First-principles data

According to PBEsol, tetragonal LaBiScAlO₆ (I-4, tetragonal) (remark: doubtful: the cell and its end members may not have kept one structure) has an energy of mixing ΔE_mix (reference states: La₂ScAlO₆ and Bi₂ScAlO₆, both in space group I4/m) of -1.736 meV/atom. According to PBEsol, tetragonal La₃BiSc₂Al₂O₁₂ (P-4, tetragonal) (remark: doubtful: the cell and its end members may not have kept one structure) has an energy of mixing ΔE_mix (reference states: La₂ScAlO₆ and Bi₂ScAlO₆, both in space group I4/m) of -0.416 meV/atom.